formula  symmetry  measured  functional  result
TaMo<sub>2</sub>O<sub>6</sub>  P4<sub>2</sub>/mnm  -  r²SCAN  mass per unit volume 7.50 g/cc; E<sub>compound</sub> − E<sub>competing</sub> phases 56 meV per atom; energy of cohesion 6.41 eV/atom; electronic DOS g(E<sub>F</sub>) 0.04 per eV per atom
ScZr<sub>2</sub>Bi  I-4  -  r²SCAN  mass per unit volume 7.44 g/cc; E<sub>compound</sub> − E<sub>competing</sub> phases 67 meV per atom; energy of cohesion 4.81 eV/atom; electronic DOS g(E<sub>F</sub>) 0.84 per eV per atom
AlCr<sub>2</sub>S<sub>4</sub>  Fd-3m  -  r²SCAN  mass per unit volume 3.40 g/cc; E<sub>compound</sub> − E<sub>competing</sub> phases 28 meV per atom; energy of cohesion 4.27 eV/atom; electronic DOS g(E<sub>F</sub>) 0.42 per eV per atom
Li<sub>2</sub>CuO<sub>2</sub>  Immm  density 3.68 g/cm³ (single crystal, X-ray diffraction)  r2SCAN+U  mass per unit volume 3.74 g/cc; E<sub>compound</sub> − E<sub>competing</sub> phases -48 meV per atom
Na<sub>2</sub>ZrO<sub>3</sub>  C2/m  Na2ZrO3 (C2/c): density 4 g/cm³  r²SCAN  mass per unit volume 4.13 g/cc; E<sub>compound</sub> − E<sub>competing</sub> phases -162 meV per atom; energy of cohesion 5.54 eV/atom
PrPd2Si2  I4/mmm, tetragonal  -  r²SCAN  mass per unit volume 7.61 g/cc; E<sub>compound</sub> − E<sub>competing</sub> phases -65 meV per atom; electronic DOS g(E<sub>F</sub>) 0.43 per eV per atom
Ba6La2Fe4O15  Cc  -  r²SCAN  mass per unit volume 5.97 g/cc; E<sub>compound</sub> − E<sub>competing</sub> phases -13 meV per atom; energy of cohesion 5.69 eV/atom
Ta<sub>2</sub>PtSe<sub>7</sub>  C2/m  -  vdW-DF3-opt2  mass per unit volume 8.38 g/cc; electronic DOS g(E<sub>F</sub>) 0.11 per eV per atom
HfCuSi<sub>2</sub>  P4/nmm  -  GGA-PBEsol  mass per unit volume 8.37 g/cc; E<sub>compound</sub> − E<sub>competing</sub> phases 4 meV per atom; electronic DOS g(E<sub>F</sub>) 0.38 per eV per atom
Ag<sub>2</sub>ZnSiTe<sub>4</sub>  I-4  -  r2SCAN+rVV10  mass per unit volume 5.78 g/cc; E<sub>compound</sub> − E<sub>competing</sub> phases 0 meV per atom; energy of cohesion 3.03 eV/atom
Mg<sub>3</sub>ZnS<sub>4</sub>  P-43m  -  r2SCAN+rVV10  mass per unit volume 2.55 g/cc; E<sub>compound</sub> − E<sub>competing</sub> phases 56 meV per atom; energy of cohesion 3.89 eV/atom
NbNiSi  Pnma  -  r²SCAN  mass per unit volume 7.43 g/cc; E<sub>compound</sub> − E<sub>competing</sub> phases -48 meV per atom; energy of cohesion 5.99 eV/atom; electronic DOS g(E<sub>F</sub>) 0.61 per eV per atom